Calculated properties

V_O + H near the interface of a-Al2O3 on a-InGaZnO4, 0.2 Å from interface 1 on the amorphous InGaZnO4 side by HSE06 (remark: one site in one model; the glass itself may hold the carrier; the passivant doesn't stay bonded at the defect; its depth differs with its charge; this method missed its lab check) => ε(+3/+1) − E_VBM, a-InGaZnO4 2.61 eV
interstitial O near the interface of amorphous HfO2 on amorphous InGaZnO4, 1.8 Å into the amorphous HfO2 from interface 1, bonded to 3 Hf at charge +2, bonded to 1 Ga + 2 Hf + 1 In at charge -2 by HISS (remark: one site in one model; one charge is only metastable; the defect moves or rebonds away from this site; the same calculation in HSE06 missed its lab check) => ε(0/-1) − E_VBM, a-InGaZnO4 3.58 eV
oxygen interstitial near the heterointerface of an amorphous SiO2 film on amorphous InGaZnO4, 0.4 Å into the amorphous InGaZnO4 from interface 2, bonded to 1 O + 1 Si at charge +1, bonded to 1 Si + 1 Zn at charge -2 by r²SCAN (remark: one site in one model; the glass itself may hold the carrier; the defect moves or rebonds away from this site; not converged with the cell's size; the same calculation in HSE06 missed its lab check) => ε(0/-2) − E_VBM, a-InGaZnO4 0.79 eV